Compound  Symmetry  Case  Method  Result
Hg₄Mg₃STe₆  R3m, #160  -  HSE06 hybrid DFT  calculated energy band gap 0.88 eV
intermetallic W₄Mo₃  I4/mmm, #139  ε_[110] = -1%, uniaxial  EAM (force field)  energy relative to the unstrained structure 1.808 meV per atom; uniaxial stress σ (positive in tension) -3.646 GPa